{"formula": "HfSnGe2O8", "sg": "Imm2, No. 44", "xc": "HSEsol", "theoretical lowest direct bandgap [eV]": 3.379}
{"formula": "ordered Mg0.75Hg0.25Te", "sg": "P-43m, No. 215", "xc": "DFT (LDA)", "theoretical lowest direct bandgap [eV]": 1.033}